amorphous Si$_{3}$N$_{4}$ surface with 4.3 NH$_{2}$ nm⁻² and 4.3 NH nm⁻², reaction iPrOH → OiPr* + H* (by O-H scission, opening one of the surface's Si-N bonds; iPrOH = isopropanol), 1.16 nm² periodic slab, gas held at 10 Pa by transition-state theory on HSE06-D3(BJ)//r²SCAN+rVV10 (remark: r2SCAN+rVV10 missed its lab check on sticking probabilities; its edge-sharing tetrahedra may be unusually reactive; one patch of a glass that a learned potential made; the product can fall back, so it assumes a further step that takes 1 s; the slab has a lower form) → log10 of the net rate per site in s⁻¹ at 150 °C, for this reaction in the absence of competing ones -7.2, log10 of the net rate per site in s⁻¹ at 250 °C, for this reaction in the absence of competing ones -6.0, log10 of the net rate per site in s⁻¹ at 350 °C, for this reaction in the absence of competing ones -5.7, log10 of the net rate per site in s⁻¹ at 450 °C, for this reaction in the absence of competing ones -6.6
tantalum monocarbide (TaC) (Fm$\bar{3}$m, No. 225), Si at an interstitial site by r2SCAN (remark: not checked against measurements) → impurity formation energy of Si with μ_Si = E$_{bulk}$(Si) 7.43 eV
aqueous reaction Si(OSiH$_{3}$)$_{2}$(NH$_{2}$)-NHSiH$_{3}$ + H2O (Si-N bond cleavage, silicon oxynitride cluster model), in neat water with 3 additional explicit waters, associative route by ωB97M-V/SMD//B3LYP-D4 (remark: this method missed its lab check; in ωB97M-V/SMD it lies below a neighboring minimum, so is no barrier from that side) → Gibbs free energy change from the isolated reactants to transition state 3 (silicon–nitrogen bond scission) at 25 °C 17.8 kJ/mol
the aqueous conversion of [VOCl2(OH)(H2O)2] (distorted octahedral, singlet) to [VOCl2(OH)(H2O)] (square pyramidal, singlet), balanced by liquid water by ωB97M-V/SMD//B3LYP-D4 with no outer waters (remark: not checked against measurements) → standard-state Gibbs free energy change (25 °C) 8.0 kJ/mol
gallium(III) nitride (GaN), Fe at an interstitial site, charge +1, spin 3/2, about C3v symmetry, nucleus: Ga with 4 N at 1.92 to 2.01 Å and 1 Fe at 2.53 Å, 2.53 Å from the atom with the most spin, mean of 3 alike by r²SCAN on HSE06 geometries (remark: the sign means little, as η is near 1) → C$_{Q}$(⁶⁹Ga) -17.7 MHz
hydroxylated monoclinic HfO2(-111), with 2.3 terminal OH and 2.3 bridging OH per nm², C atom (in C9H17HfN2O3; bonded to 3 H and N; one of 3 alike) of the adsorbed product of the step O-Hf(C5H5)(NMe2)2* + O3 → O-Hf(C5H5)(NMe2)(NMeCH2-OOOH)* (earlier: HfCp(NMe2)3 binds at O-H and loses NMe2 as HNMe2), coverage 0.76 per nm² by r²SCAN on r²SCAN+rVV10 geometries (remark: the product may have lower forms) → ground-state Bader charge of C 0.34 e, net Bader charge of the core-ionized carbon atom, core-hole charge included -0.77 e, Bader electron gain ΔN of the adsorbate in response to core ionization (overestimates the transferred charge) 0.15, spread of initial-state C 1s binding-energy shifts over like sites (maximum minus minimum) 0.33 eV
Hf$_{0.5}$Zr$_{0.5}$O$_{2}$:Ca (Pca2₁, 3.12% cation-site substitution, 1.56% of O sites vacant for charge balance), ε$_{biax}$ = -3%, (111) film, one Zr$_{16}$Hf$_{15}$CaO$_{63}$ SQS, monodomain, axes: 1 long, 3 along P (P = 0 in fluorite) by r2SCAN (remark: not checked against measurements) → e33 piezoelectric coefficient -2.08 C m⁻², e31 piezoelectric coefficient -0.93 C m⁻², e32 piezoelectric coefficient -2.00 C m⁻², e15 piezoelectric coefficient -0.10 C m⁻², e24 piezoelectric coefficient 0.77 C m⁻²
amorphous oxide with a metal composition of In:Ga:Zn = 1:1:2, Ga atom (bonded to 4 O; 2.52 Å from the defect) at interstitial H (charge +1; as a hydroxyl; nearest metals Zn at 2.3 Å, Zn at 2.5 Å, Ga at 2.5 Å, In at 2.9 Å and Ga at 3.0 Å) by r2SCAN (remark: not checked against measurements; a learned potential made the glass; without the cell's charged background, about 0.2 eV higher per unit of positive charge; with the core hole its sign may differ) → ΔE$_{B}$(Ga 1s, initial state) with respect to the pristine-film Ga average 0.16 eV, Ga 1s binding energy shift in the initial-state approximation, relative to the same atom without the defect 0.17 eV
4H-SiC (P63mc), Sr on Si's site, on the 2a site with 4 C neighbours at a mean 1.88 Å by r2SCAN (remark: the spin is unsure) → Sr local moment for q = +1 (PAW sphere) 0.37 Bohr magnetons, Sr local moment for q = 0 (PAW sphere) 0.24 Bohr magnetons, Sr local moment for q = -1 (PAW sphere) 0.12 Bohr magnetons
SiMe3Cl adsorbed on fluorinated monoclinic ZrO2(-111), with 18.0 F per nm², 0.75 intact molecules per nm² by r²SCAN+rVV10 (remark: not checked against measurements; the surface is metastable, as it has a lower form; a bond of the surface opens) → binding energy to the surface (negative if bound) -0.64 eV
La$_{3}$Os (Pnma, No. 62), relaxed using the r2SCAN functional, c the shortest axis and b the longest by r²SCAN with spin–orbit coupling → average carrier speed at the Fermi level 1.67 ×10⁵ m/s
bare (101)-oriented anatase TiO$_{2}$ substrate, ordered monolayer of the thiol C2H6S (R-SH → RS* + H*, R = ethyl, H* on a surface anion) by optB88-vdW on rev-vdW-DF2 geometries (remark: this kind of calculation missed its lab check; at one density or more, protons moved, so the layer isn't quite the equation's product) → packing density with the lowest energy per molecule among 2.58, 3.45 and 5.17 2.58 molecules/nm²
product complex (PC) for the ligand exchange TiCl$_{4}$(g) + AlH$_{3}$(g) → TiHCl$_{3}$(g) + AlH$_{2}$Cl(g), in the singlet electronic state by PBE0-D3(BJ)//ωB97X-D3(BJ) (remark: not checked against measurements) → relative enthalpy at 298 K (vs. separated reactants) -94.8 kJ/mol
Cu(111) (clean surface), C atom (bonded to H and 2 C; one of 5 alike) of intact adsorbed aniline, adsorbed at a surface density of 1.14 × 10¹⁴ per cm² by r²SCAN ΔSCF on r²SCAN+rVV10 geometries (remark: not checked against measurements) → E$_{B}$(C 1s) + φ(adsorbate-free surface) − E$_{B}$(C 1s of aniline gas, site bonded to H and 2 C with heavy atoms at 1.39 and 1.40 Å) -0.40 eV, initial-state part of the C 1s shift (relative to C bonded to H and 2 C in gaseous aniline, 1.39 and 1.40 Å from its heavy neighbours, after adding the adsorbate-free surface's work function) 1.96 eV, final-state (screening) part of the C 1s shift (relative to C bonded to H and 2 C in gaseous aniline, 1.39 and 1.40 Å from its heavy neighbours, after adding the adsorbate-free surface's work function) -2.36 eV
antipolar orthorhombic HfO$_{2}$ (space group Pbca) in which silicon substitutes for 6.25% of the cations by filling consecutive cation layers one at a time (layers normal to b of the polar phase), unstrained Hf$_{30}$Si$_{2}$O$_{64}$ supercell by PBEsol (remark: not checked against measurements) → shortest edge length of the pseudo-cubic unit cell 4.978 Å, middle pseudocubic lattice parameter 5.038 Å, longest edge of the pseudocubic cell 5.183 Å
an isolated pair of neutral S and Pb atoms, lowest electronic state found by scalar-relativistic r²SCAN → E(HOMO) at a distance of 2.2 Å -6.47 eV
Langmuir–Hinshelwood reaction NH(a) + O(a) → OH(a) + N(a) on the Si-terminated (011) face of IrSi (Miller indices for b < a < c) by harmonic transition-state theory on rev-vdW-DF2 (remark: this method missed its lab check on barriers) → log10 of the forward rate constant in site⁻¹ s⁻¹ at 200 °C and unit coverages 12.3, log10 of the forward rate constant in site⁻¹ s⁻¹ at 300 °C and unit coverages 12.4, log10 of the forward rate constant in site⁻¹ s⁻¹ at 400 °C and unit coverages 12.5, common logarithm of the rate constant of the back reaction in s⁻¹ per site, at 300 °C and unit coverages 8.6
tetragonal P42/nmc HfO$_{2}$ with Al and V substituting 6.25% and 6.25% of the cations, respectively, no applied stress, one SQS realization with cell contents Hf$_{28}$Al$_{2}$V$_{2}$O$_{64}$ by r²SCAN+rVV10 (remark: the tetragonal cell is distorted, and is tetragonal only on average) → effective coordination number around Al 4.9, average bond length of Al 1.869 Å, effective coordination number around Hf 6.6, average bond length of Hf 2.128 Å, effective coordination number around V 4.0, average bond length of V 1.734 Å
untwisted (0°) InSe bilayer with AbbA BccB interlayer registry, ε$_{biaxial}$ = -2%, registry given bottom first, anions in caps by rev-vdW-DF2 with spin-orbit coupling (remark: not checked against measurements) → ΔV (electrostatic potential averaged over atomic sites, top layer − bottom layer) -15.3 mV
bare Ru(0001) slab, H2 adsorbed on a full inhibitor layer of 3-hexyne (bound by hexyne → C6H9* + ½ H2; 3.2 per nm²), supercell area of 1.57 nm² by transition-state theory on optB88-vdW//r²SCAN+rVV10 (remark: r2SCAN+rVV10 missed its lab check on layers' densities and losses) → log10 of the molecular desorption rate constant in s⁻¹ at 150 °C 11.7, log10 of the molecular desorption rate constant in s⁻¹ at 250 °C 11.7, log10 of the molecular desorption rate constant in s⁻¹ at 350 °C 11.7, log10 of the molecular desorption rate constant in s⁻¹ at 450 °C 11.7
zinc blende GaN with Zn on 8.33% of the cation sites and Nb on 4.17% of the cation sites, stress-free, one quasi-random Ga42Zn4Nb2N48 cell by PBEsol (remark: not checked against measurements) → unit-cell parameter a 4.521 Å
amorphous indium zinc oxide with an atomic In:Zn ratio of 1:2, Zn atom (neighbours O at 2.00, 2.01, 2.08, 2.21 and 2.35 Å; H at 1.81 Å; nearest metal Zn at 3.01 Å; 1.81 Å from the defect) at interstitial H (charge 0; as H on metal; nearest metals Zn at 1.8 Å, Zn at 1.8 Å, Zn at 1.9 Å, Zn at 2.8 Å and In at 3.2 Å) by LAK on r²SCAN geometries (remark: a learned potential made the glass; this form is never the stable one in HSE06) → l = 0 component of the spin population in the atom's PAW augmentation sphere -0.004 electrons, p-orbital spin population in the atom's PAW sphere 0.001 electrons, d-projected spin population within the atomic PAW sphere 0.054 electrons
Si_2O≡Si dangling bond near the interface in Si(001)/SiO$_{2}$/HfO$_{2}$, 0.6 Å into the Si from interface 1, the upper (001) face of Si against SiO2, total charge 0, reaction: Si-H + H′2 → Si-H′ + HH′ by HSE06 (remark: one path at one site in one model; more than one step, with one saddle converged; this method missed its lab check) → energy barrier from the initial state to the transition state 1.81 eV, reverse activation energy 2.23 eV
amorphous oxide with a metal composition of In:Ga:Zn = 4:1:1, O atom (of those within 4 Å) whose 1s level changes most at an O vacancy (charge 0) by r2SCAN (remark: such values missed their lab check; a learned potential made the glass; some sites may ionize in a larger cell; some sites aren't minima in HSE06; some sites include a lasting rearrangement of the glass) → ¹⁷O NMR quadrupolar coupling magnitude abs(C_Q), averaged over 12 sites 3.54 MHz, smallest absolute ¹⁷O NQCC (C_Q) of 12 oxygen sites 0.96 MHz, max abs(C_Q) of ¹⁷O over 12 sites 5.78 MHz, standard deviation (1σ) of the magnitude of the ¹⁷O quadrupolar coupling constant C_Q over 12 sites 1.48 MHz